DFT results

SCAN+rVV10 gives Ta₅Rh in P4/mmm (ε_biax = +1% in the (001) plane) a volume of 16.9 Å³/atom. DFT (PBEsol) predicts that ZnBAlS4 in I-4 (remark: without LO-TO splitting) has a highest zone-center phonon of 662 cm-1. DFT (PBEsol) predicts that Ga2SbBi in P-4m2 has a shear modulus (Hill average) of 24.57 GPa, a Young's modulus (Hill average) of 62.67 GPa, an elastic constant C11 of 83.12 GPa, an elastic constant C12 of 21.64 GPa, an elastic constant C13 of 34.79 GPa and an elastic constant C33 of 69.54 GPa. HSE06 hybrid DFT predicts that GaAlN₂ in C2/m has a computed smallest direct gap of 3.560 eV. DFT (PBEsol) gives ZrTiZn₄ in F-43m a bulk modulus of 119 GPa. HSE06 hybrid DFT gives YC in Cmcm (same cell size and shape as YB) a lowest optical phonon at the zone centre (negative if imaginary) of -615.1 cm⁻¹. MS-B86bl gives GaBiS₂ in P2/c (same cell size and shape as AlBiS₂) a density of states within about 0.2 eV of the Fermi level of 0.121 states/eV per atom. r2SCAN-L gives GaAl₃P₃Sb in Cm a formation energy of -0.49 eV/atom. r2SCAN meta-GGA gives TiAuGa₂ in P4/mmm (same cell size and shape as TiAuAl₂) a lowest optical phonon at the zone centre (negative if imaginary) of 88.24 cm⁻¹. DFT (PBEsol) predicts that Mg₃VRh₄ in R-3m has an elastic constant C33 of 276.9 GPa, an elastic constant C44 of 70.51 GPa, a Poisson's ratio (Hill average) of 0.291, a longitudinal speed of sound in a polycrystal of 5.711 km/s, a transverse speed of sound in a polycrystal of 3.103 km/s and an elastic Debye temperature of 426.0 K. HSE06 hybrid DFT predicts that SnSi₅ in I-4m2 ([001] axis strained uniaxially by +3%) has a computed band gap of 0.77 eV. BEEF-vdW predicts that InGaAl₃Sb₅ in Imm2 has a volume of 31.8 Å³/atom.